Computed values

PBEsol predicts that the neutral point defect V(Ru) in NbRuGe (P-6m2) (36-atom supercell) has a density of states within about 0.4 eV of the Fermi level of 0.594 states/eV per atom. r²SCAN+SOC predicts that the (11-20) facet of InAu2Sb (R-3m) (10.4 Å thick layer) has a density of states within about 0.2 eV of the Fermi level of 0.483 states/eV per atom. r2SCAN gives the point defect Sb(Zn) in AgZnBi (C2/m) (1 of 8 replaced) a substitution energy of 0.69 eV. SevenNet-0+D3(BJ) (machine-learned potential) predicts that Sn3Pt2S10 (C2/m) has a formation energy of -0.49 eV per atom. PET-OMAD-S+D3(BJ) (machine-learned potential) gives Sr2SI2 (C2/m) a shear modulus (Hill average) of 13.00 GPa, a Young's modulus (Hill average) of 33.11 GPa and a Poisson's ratio (Hill average) of 0.273. TM gives the (110) surface of YPtPdIn (F-43m) (11.8 Å film) a work function of 3.68 eV. r²SCAN+SOC predicts that Sc4CuTe (P21/m) has a density of states within about 0.4 eV of the Fermi level of 0.954 states/eV per atom. PBEsol predicts that Co7Pt3 (C2/m) has a shortest distance between two atoms of 2.500 Å. PBE0 gives Na3Fe3Se6H2O22 (P1) (pair in the close arrangement) (remark: doubtful) a theoretical widest gap near the Fermi level of 1.833 eV and a theoretical gap between filled and empty levels of 1.833 eV. r²SCAN+D3(BJ)-ATM predicts that Ag substituting for Ru in Ta2RuSi2 (C2/m) (1 in 6) has a theoretical gap between filled and empty levels of 0.000 eV. mBEEF predicts that MgCdSSe (P3m1) has a theoretical smallest direct gap of 2.543 eV. r2SCAN gives the neutral point defect S(i) in MgGd3AlS7 (P63) (24-atom supercell) a net spin moment of the cell of 42 μB and a largest spin moment on one atom of 7.006 μB. HSE06 predicts that the neutral point defect V(Au) (13-fold site) in MgAu8Al2 (P-1) (33-atom supercell) has a density of states within about 0.4 eV of the Fermi level of 0.218 states/eV per atom. HSEsol predicts that the (100) surface of Tl2HSBr (P21/m) (6.0 Å film) has a theoretical smallest direct gap of 2.917 eV. rev-vdW-DF2 predicts that the neutral point defect Pt(Zr) (site 1 of 2) in Zr2SnPtSe8 (P3m1) (36-atom cell, chemical potentials of the pure elements) (remark: doubtful: it includes the strain energy of another functional's geometry) has a formation energy of 3.84 eV. LDA predicts that the (110) facet of CaMgAuAl (C2/m) (8.1 Å thick layer) (remark: doubtful: it includes the strain energy of another functional's geometry) has a surface energy of 1.17 J/m². HSE06 predicts that the (311) surface of MgPt3 (Pm-3m) (10.6 Å film) has a theoretical band gap of 0.00 eV. PBEsol gives Gd3Ni3AlGa2 (Amm2) a density of 8.570 g/cm³, a mean distance to the nearest neighbour of 2.653 Å, a lattice constant a of 3.867 Å, a lattice constant b of 11.91 Å, a lattice constant c of 6.850 Å and a mean distance from Al to its 12 nearest neighbours of 2.901 Å. HSE06 gives the neutral point defect V(Ga) (site 2 of 2) in ordered In0.5Ga0.5Se (P3m1) (32-atom supercell) a theoretical widest gap near the Fermi level of 0.721 eV and a theoretical gap between filled and empty levels of 0.000 eV. r2SCAN gives the (010) facet of Ca5LaN4 (C2/m) (7.2 Å thick layer) a theoretical band gap of 0.00 eV. PET-OMAD-S (machine-learned potential) gives the neutral point defect V(Pt) (site 2 of 3) in Pt3B (P2221) (Pt-rich environment, 32 atoms per supercell) a formation energy of 1.47 eV. LDA predicts that the (100) facet of FeGaAl (I4mm) (12.1 Å thick layer) (remark: doubtful) has a work function of 4.48 eV. PBEsol gives the point defect Ge(Sn) in Sr2SnO4 (P42/ncm) (1 of 4 replaced) a substitution energy of -0.14 eV. PBEsol+DMFT gives the point defect Fe(Cr) in Zr2CrZn (P4/mmm) (1 of 8 replaced) a largest lasting moment of a d shell in the paramagnet of 2.493 μB and a largest instantaneous moment of a d shell of 3.055 μB.